Computed values

Compound	Case	Theory	Remark	Result
SiO$_2$ (amorphous, OH surface density 4.1/nm²)	etch step (*O)2Si(OH)2 + H2O(g) + H2O(g) → (*O)Si(OH)3 + *OH + H2O(g) (H2O breaking the Si-O back bond, with a second H2O as the proton's relay; once the site has reacted with 1 H2O), at the Si that starts bonded to O at 1.61, O at 1.63, O at 1.63 and O at 1.63 Å, whose 1.63 Å bond breaks, 1.45 nm² cell	transition-state theory on HSE06-D3(BJ)//r2SCAN+rVV10 with a CCSD(T) cluster correction	r2SCAN+rVV10 missed its lab check on barriers; a barrierless path may exist; one patch of a glass that a learned potential made; one site of one small amorphous model; the surface is metastable, as it has a lower form	log10 of the rate constant of crossing the barrier in s⁻¹ (from the adsorbed state, 25 °C) -13.4; log10 of the rate constant of crossing the barrier in s⁻¹ (from the adsorbed state, 250 °C) -2.4; log10 of the rate constant of crossing the barrier in s⁻¹ (from the adsorbed state, 600 °C) 3.5
Si(100)-(2×1) passivated with one Cl per dimer atom (two per dimer)	etch step (*Si)GeCl3 → *SiCl + GeCl2(g) (GeCl2 leaving; once the site has reacted with 2 Cl2; Ge in place of the reacting Si atom), 1.18 nm² cell	transition-state theory on HSE06-D3(BJ)//r2SCAN+rVV10	r2SCAN+rVV10 missed its lab check on barriers; includes the strain of a crowded layer	log10 of the rate constant of crossing the barrier in s⁻¹ (from an intermediate, 25 °C) 9.1; log10 of the rate constant of crossing the barrier in s⁻¹ (from an intermediate, 250 °C) 10.7; log10 of the rate constant of crossing the barrier in s⁻¹ (from an intermediate, 600 °C) 11.5
Si(111) surface with H termination	reaction H* + H* → H2(g) (recombinative desorption) at two neighbouring top atoms (Si-H and Ge-H), 1.15 nm² cell	transition-state theory on RPBE//r2SCAN+rVV10	r2SCAN+rVV10 missed its lab check on barriers	log10 of the rate constant of crossing the barrier in s⁻¹ (400 °C) -0.3; log10 of the rate constant of crossing the barrier in s⁻¹ (600 °C) 3.0; log10 of the rate constant of crossing the barrier in s⁻¹ (800 °C) 5.1; log10 of the rate constant of crossing the barrier in s⁻¹ (1000 °C) 6.5